DD-r2SCAN gives the point defect Zn_Si in β-Si3N4 (space group P6_3/m, No. 176) (total magnetic moment 1 μB for q = +1 and 2 μB for q = 0) (remark: the spin is unsure; a lower electronic state was found; such values missed their lab check) a lattice relaxation energy in charge state 0, starting from the relaxed structure of charge state +1 of 4.26 eV.